{"formula": "cubic STO", "case": "N_O defect, 16.7% N-doped", "xc": "SCAN", "net spin moment of the cell [μB]": 1, "largest spin moment on one atom [μB]": 0.294}
{"formula": "Ga3Al2Sb5", "sg": "Imm2", "case": "(100) surface, 6.5 Å film", "xc": "PBEsol", "electron affinity [eV]": 4.59}
{"formula": "InGaAl2N4", "sg": "P-42m", "case": "neutral In vacancy, 32-atom cell", "xc": "PBE0@PBE", "computed gap between filled and empty levels [eV]": 1.621, "net spin moment of the cell [μB]": 3, "largest spin moment on one atom [μB]": 0.230}
{"formula": "InTaS2Se2", "sg": "Pm", "case": "sheet, 2 layers", "xc": "r2SCAN+rVV10", "computed band gap [eV]": 0.23}
{"formula": "Pb2W(0001) surface", "sg": "P6222, no. 180", "case": "thickness t = 10.2 Å", "xc": "LDA", "remark": "doubtful: it includes the strain energy of another functional's geometry", "surface energy [J/m²]": 0.83}
{"formula": "MoSi2-type AlAu2(001) surface", "case": "thickness t = 8.8 Å", "xc": "PBEsol", "density of states within about 0.2 eV of the Fermi level [states/eV per atom]": 0.312}
{"formula": "BaLi4N2", "sg": "I41/amd, no. 141", "xc": "PBE+D4", "computed band gap [eV]": 0.78}
{"formula": "Pa4S7O", "sg": "P-43m, no. 215", "xc": "LDA", "remark": "doubtful: it includes the strain energy of another functional's geometry", "energy of mixing from PaO2 and PaS2 in the Fm-3m structure [meV/atom]": 145.9}
{"formula": "FePdSi2", "sg": "P21", "xc": "MACE-MPA-0 (machine-learned potential)", "shear modulus (Hill average) [GPa]": 80.91, "Young's modulus (Hill average) [GPa]": 212.6, "Poisson's ratio (Hill average)": 0.314, "longitudinal speed of sound in a polycrystal [km/s]": 6.339, "transverse speed of sound in a polycrystal [km/s]": 3.301, "elastic Debye temperature [K]": 477.5}
{"formula": "GaAl3O6", "sg": "Cm, no. 8", "case": "Ge_Al defect (site 3 of 3), 1 of 12 replaced", "xc": "r2SCAN+D3(BJ)", "net spin moment of the cell [μB]": 1, "largest spin moment on one atom [μB]": 0.168}
{"formula": "NbTaSc2O8(010) surface", "sg": "Cmmm, no. 65", "case": "thickness t = 3.5 Å", "xc": "r2SCAN+D3(BJ)-ATM", "computed smallest direct gap [eV]": 2.775}
{"formula": "In2Te5", "sg": "Cmc21", "case": "sheet, 2 layers", "xc": "PBEsol+D3", "electron affinity [eV]": 4.02}